Simulation summary

compound, space group, system, theory, remark, result
orthorhombic HfMoGe, "Pnma, No. 62", -, r2SCAN, without LO-TO splitting, highest zone-center phonon 309 cm⁻¹
PtPd6Cu, Fm-3m, -, PBEsol, -, density of states within about 0.2 eV of the Fermi level 1.487 states/eV per atom; shear modulus (Hill average) 63.42 GPa; Young's modulus (Hill average) 173.0 GPa; elastic constant C11 261.7 GPa; elastic constant C12 186.5 GPa; elastic constant C44 90.05 GPa
hexagonal LaAu3Cu2, "P6/mmm, No. 191", -, r2SCAN, -, "density of states within about 0.2 eV of the Fermi level 0.636 states/eV per atom; Drude plasma energy (mean over directions) 5.377 eV; Drude plasma energy (in the basal plane) 4.496 eV; Drude plasma energy (along c) 6.805 eV; resistivity times mean free path, ρλ (mean over directions) 10.48 10⁻¹⁶ Ω m²; resistivity times mean free path, ρλ (in the basal plane) 13.60 10⁻¹⁶ Ω m²"
tetragonal MgCuAgHfTe4, "I-4, No. 82", -, mTASK, -, calculated band gap 1.62 eV
trigonal SrMgZn2Ge2, "P-3m1, No. 164", -, r2SCAN+rVV10, -, density of states within about 0.2 eV of the Fermi level 0.122 states/eV per atom
SrHSCl, P63mc, -, HSE06, -, calculated smallest direct gap 5.204 eV
trigonal LiAlS2 (lithium aluminum disulfide), "P-3m1, No. 164", -, r2SCAN, -, calculated smallest direct gap 3.947 eV
trigonal FrK2H3, "P-3m1, No. 164", -, r2SCAN, -, lattice constant a 4.188 Å; lattice constant c 10.39 Å; density 3.199 g/cm³; mean distance to the nearest neighbour 2.931 Å; mean distance from K to its 6 nearest neighbours 2.887 Å
chalcopyrite BeGeN2, -, -, PET-MAD-S 1.6 (machine-learned potential), -, elastic constant C44 208.1 GPa; Poisson's ratio (Hill average) 0.197; longitudinal speed of sound in a polycrystal 9.054 km/s; transverse speed of sound in a polycrystal 5.560 km/s; elastic Debye temperature 872.7 K
monoclinic ordered Hg0.25Zn0.75S, "Cm, No. 8", -, r2SCAN+D3(BJ), -, formation energy -0.81 eV per atom
tetragonal RbAgMg2Sb2, "P4mm, No. 99", -, r2SCAN, doubtful: the cell and its end members may not have kept one structure, energy of mixing from RbMgSb and AgMgSb in the P4/nmm structure 38.86 meV/atom
orthorhombic Pb3HgTe4, "Cmmm, No. 65", -, r2SCAN, -, volume 33.2 Å³ per atom
Y2Ru3Pt, R-3m, -, HSE06, -, formation energy -0.61 eV per atom
Ba6Bi3IBr2, C2/m, -, r2SCAN, -, lowest optical phonon at the zone centre (negative if imaginary) 38.05 cm⁻¹
orthorhombic SrCdCu4O6, "Pmm2, No. 25", -, PBEsol, -, formation energy -1.04 eV per atom
triclinic AuO2F6, "P-1, No. 2", at 3 GPa, r2SCAN+D3(BJ)-ATM, -, largest spin moment on one atom 0.334 μB
rhombohedral Mo2Cr3Fe, "R-3m, No. 166", at 12 GPa, r2SCAN, -, density of states within about 0.2 eV of the Fermi level 1.290 states/eV per atom
monoclinic SnGeSTe, "Pm, No. 6", (100)-plane biaxial strain: -1%, optB86b-vdW, -, "energy relative to the unstrained cell 1.223 meV/atom; mean in-plane stress, positive in tension -0.689 GPa"
tetragonal Ti3IrCo2, "P4/mmm, No. 123", -, PET-OMat-S (machine-learned potential), -, shear modulus (Hill average) 52.65 GPa; Young's modulus (Hill average) 142.9 GPa; elastic constant C11 225.7 GPa; elastic constant C12 108.7 GPa; elastic constant C13 157.6 GPa; elastic constant C33 213.1 GPa
rhombohedral BiInSe2, "R3m, No. 160", -, PBEsol, -, formation energy -0.34 eV per atom
Y2S, P4/nmm, -, LDA (VWN), -, density of states within about 0.2 eV of the Fermi level 0.839 states/eV per atom
ZrPt3S8, P-3m1, -, PET-OMat-S+D3(BJ) (machine-learned potential), -, lowest optical phonon at the zone centre (negative if imaginary) -110.2 cm⁻¹
tetragonal CrO (chromous oxide), "P42/mmc, No. 131", -, PBEsol, not the ground state, density of states within about 0.2 eV of the Fermi level 0.596 states/eV per atom; mean Fermi velocity 2.762 10⁵ m/s; spin polarisation near the Fermi level 42.54 %; largest spin moment on one atom 2.885 μB
cubic LiHfPtTl, "F-43m, No. 216", -, LAK, -, electron effective mass 1.08 electron masses
YNbGe, P4/nmm, -, PBEsol, -, volume 20.6 Å³ per atom
tetragonal Ni2Au, "I4/mmm, No. 139", -, PBEsol, -, longitudinal speed of sound in a polycrystal 4.502 km/s; transverse speed of sound in a polycrystal 2.068 km/s; elastic Debye temperature 297.8 K
CuIn2AsSe2, I-4m2, -, BEEF-vdW, -, volume 27.5 Å³ per atom
tetragonal CaAuAlSi2, "I-4m2, No. 119", -, r2SCAN, -, lowest optical phonon at the zone centre (negative if imaginary) -103.2 cm⁻¹
LaZn2GaAl, Imm2, -, HSE12+SOC, -, density of states within about 0.2 eV of the Fermi level 0.214 states/eV per atom
Ca2AgCd, P4/mmm, -, PBEsol, -, phonon-limited resistivity at 300 K 12.6 μΩ cm
BaAu2SiTe3Se, P1, -, r2SCAN+D3(BJ)-ATM, doubtful: it includes the strain energy of another functional's geometry, formation energy -0.66 eV per atom
Ti4AuC2S, P-6m2, on the lattice of V4AuC2S, r2SCAN, -, mean distance to the nearest neighbour 2.192 Å; mean distance from the Ti site to its 3 nearest neighbours 2.079 Å